When As7Ga8P (space group F-43m) is calculated with derived from HSE06, and from the study of doping limits (r²SCAN, against HSE06's band edges), the doping-limit window width is 2.45 eV.

When Cu2GeHgS3Se (space group Cm) is calculated with derived from HSE06, and from the study of doping limits (r²SCAN, against HSE06's band edges), the doping-limit window width is 0.70 eV.

We ran derived from HSE06, and from the study of doping limits (r²SCAN+rVV10, against HSE06's band edges) on AgCdGaTe3 (space group Cc) and found that its doping-limit window width is 0.66 eV.

When K2SrCdSb2 (space group Pmc21) is calculated with derived from HSE06, and from the study of doping limits (r²SCAN, against HSE06's band edges), the doping-limit window width is 1.21 eV.

We ran derived from HSE06, and from the study of doping limits (r²SCAN, against HSE06's band edges) on Cu2B2SeS3 (space group C2) and found that its doping-limit window width is 1.58 eV.

When AgCuI2 (space group I-42d) is calculated with derived from HSE06, and from the study of doping limits (r²SCAN, against HSE06's band edges), the doping-limit window width is 0.80 eV.

When CuNa2P (space group Cmcm) is calculated with derived from HSE06, and from the study of doping limits (r²SCAN+rVV10, against HSE06's band edges), the doping-limit window width is 2.87 eV.

When MgTe4Zn3 (space group I-42m) is calculated with derived from HSE06, and from the study of doping limits (r²SCAN, against HSE06's band edges), the doping-limit window width is 2.29 eV.